According to r2SCAN+rVV10, Si(nPr)(OMe)3 adsorbed on Si0.5Ge0.5(100)-(2×1), with one H on each dimer atom (molecular adsorbate, areal density 0.41 nm⁻²) (remark: not checked against measurements; one random arrangement of the alloy) has an electronic adsorption energy ΔE<sub>ads</sub>, exothermic negative of -0.50 eV.
According to PBEsol ΔSCF on r2SCAN+rVV10 geometries, a C atom (in CHF2; bonded to H and 2 F, and to Si of the surface) of reacted CF2 (turned into CHF2 (with H from the slab, on Si)) on hydrogen-passivated Si(110) surface with one H per outermost Si atom (surface coverage 0.80 nm⁻²) (remark: not checked against measurements; other products may be lower) has a C 1s BE shift from C with 2 bonded F neighbors in CF<sub>2</sub> vapor of -5.28 eV.
At the r²SCAN level, an interstitial Au atom in α-quartz silica (P3<sub>2</sub>21, #154) (spin-polarized, total moment 1 μB at charge state +2 and 0 μB at charge state +1) (remark: one charge would lose its carrier to a band; from an extrapolated curve; such values missed their lab check) shows a Franck–Condon shift d<sub>FC</sub> in charge state +2, from the geometry of charge state +1 of 0.85 eV and a Huang–Rhys factor for lattice relaxation after the charge-state change +1 → +2, evaluated in charge state +2 of 22.
According to r2SCAN-D4/SMD//B3LYP-D4, the aqueous cleavage of the Si-O bond of Si(OH)3-OHf(OH)3 (a cluster model of a silicate of Hf) by water (helped by H3PO4) (3 further explicit waters, etchant at 1 mol/L, associative path) (remark: this method missed its lab check; the change with temperature is unreliable; the metal has fewer neighbors than in many solids, so may react far more easily than its film; the metal may hold too few waters; forms with a further bridge, which can be much lower, were left out) has a log10 of the per-bond transition state theory rate in s⁻¹ at 80 °C in 1 M etchant of 0.1 and a log10 of the per-bond transition state theory rate in s⁻¹ at 160 °C in 1 M etchant of 2.2.